Simulation summary

According to r2SCAN, CsTiO$_6$I in P312 (-3% equibiaxial strain in (0001)) has a lowest Γ-point phonon frequency excluding acoustic modes (imaginary reported as negative) of 54.30 cm-1, a relative permittivity ε$_r$ (electronic contribution, averaged over directions) of 3.283, a polarization-averaged long-wavelength refractive index of 1.812 and a birefringence (n$_e$ − n$_o$) of -0.306.
According to PBEsol, Cs$_3$AuC$_4$N$_4$ in R3c has a mean atomic volume of 25 Å3/atom.
At the optB88-vdW level, ordered PbSe$_{0.25}$S$_{0.5}$Te$_{0.25}$ in Pmmm (remark: doubtful: the gap is so narrow that the bands may be inverted) shows an electron effective mass m* of 0.16 m0.
At the r2SCAN level, Sr$_2$Fe$_2$OS$_2$Cl$_2$ in I4/mmm shows a formation energy per atom of -1.7 eV per atom.
At the MS-PBEl level, TaZr2C3 in P4/nmm shows an electronic DOS in a window of about ±0.4 eV centered on the Fermi energy of 0.226 states/eV per atom.
At the rev-vdW-DF2 level, MgNi2Al in P63/mmc shows a mean atomic volume of 14 Å3/atom.
At the PBEsol level, Ca$_2$TlInBr$_5$Cl in P1 (remark: without LO-TO splitting) shows a maximum zone-center phonon frequency (no LO-TO splitting) of 237 cm-1.
At the HSE06 level, CaNi$_3$B in P4mm (in the CaPt$_3$B lattice) (remark: doubtful: a control may not isolate what it is meant to, or may not be quite as described) shows an electronic DOS in a window of about ±0.2 eV centered on the Fermi energy of 0.376 states/eV per atom.